| Formula | Symmetry | Theory | Remark | Energy relative to the I-4m2 structure [meV/atom] |
|---|---|---|---|---|
| wurtzite SiGe | P63mc | DFT-PBE | - | -282.0 |
| alpha-quartz silicon(IV) oxide | - | PBE+D3(BJ) | doubtful: it includes the strain energy of another functional's geometry | -91.79 |